Computed values

Q: What does ωB97X-D3(BJ) give for gaseous C6H5Cl⁺ (doublet, cation of: chlorobenzene)?
A: The C–Cl bond length is 1.662 Å, the shortest C–C bond distance is 1.363 Å, the longest C–C bond is 1.429 Å and the C–H bond length is 1.083 Å.